{"compound": "monoclinic ordered In0.6Sc0.4N", "space_group": "C2/m", "method": "r2SCAN", "mean distance from the Sc site to its 6 nearest neighbours [Å]": 2.274}